With r2SCAN, we obtain for Sc3GaO (space group C2/c) a shortest Ga–X distance (X any atom) of 2.845 Å.